First-principles data

Rh(211) with adsorbed SiCl2 was studied in rev-vdW-DF2 (remark: some starts fell apart, so it may be short-lived), where its shortest bond from adsorbate Cl to surface Rh equals 2.46 Å, its shortest bond from adsorbate Si to surface Rh equals 2.42 Å and its Cl-Si bond length within the adsorbate equals 2.28 Å.